DFT results

compound; space group; system; functional; remark; ¹⁷O Fermi contact term [MHz]; uniaxial hyperfine constant b of the oxygen-17 nucleus (A∥ = a + 2b) [MHz]; oxygen-17 quadrupole coupling constant (QCC) [MHz]; ηQ; spin-up minus spin-down electron count in the atom's Voronoi cell [electrons]; s-orbital spin population in the atom's PAW sphere [electrons]
monoclinic hafnium oxide; #14; Se_{O} center, charge +1, spin 1/2, on the O site with 3 Hf at a mean 2.08 Å, about C1 symmetry, nucleus: O with 3 Hf at 2.08 to 2.19 Å, 2.55 Å from the atom with the most spin; HSE; this charge is never the stable one; -13.1; -7.95; -1.40; 0.80; 0.048; 0.002